compound, space group, method, magnetic moment per atom [Bohr magnetons per atom]
hexagonal Ag4Na2Se2S, No. 187, r²SCAN, 0.00
monoclinic Fe2TiSc3Si4, No. 8, r²SCAN, 0.17
tetragonal ZnFeMn6Si2, No. 87, r²SCAN, 0.50
trigonal Sn3AlIn2Au4, No. 156, r²SCAN, 0.00